gaseous Ru(CNMe) (name: (methyl isocyanide)ruthenium) was studied in ωB97X-D3(BJ), where its net Hirshfeld charge on the Ru atom equals 0.09 e, its Hirshfeld charge on the methyl isocyanide ligand equals -0.09 e, its net Hirshfeld spin population at the Ru site equals 1.99 and its Hirshfeld spin population on the methyl isocyanide ligand equals 0.01. gaseous Ru(MeCp)(NH2) (name: amido(methylcyclopentadienyl)ruthenium) was studied in ωB97X-D3(BJ), where its net Hirshfeld charge on the Ru atom equals 0.33 e, its q$_{Hirshfeld}$(MeCp) equals -0.12 e and its q$_{Hirshfeld}$(NH2 ligand) equals -0.21 e. Within ωB97X-D3(BJ), gaseous Ru(N2) (name: (dinitrogen)ruthenium) is found to have a net Hirshfeld charge on the Ru atom of 0.15 e, a Hirshfeld charge on the dinitrogen ligand of -0.15 e, a net Hirshfeld spin population at the Ru site of 2.02 and a Hirshfeld spin population on the dinitrogen ligand of -0.02. Within ωB97X-D3(BJ), gaseous Ru(CO)4(N2) (name: tetracarbonyl(dinitrogen)ruthenium) is found to have a net Hirshfeld charge on the Ru atom of 0.20 e, a minimum Hirshfeld charge on a single CO ligand of -0.09 e, a most positive Hirshfeld charge on a single CO ligand of -0.02 e and a Hirshfeld charge on the dinitrogen ligand of 0.08 e.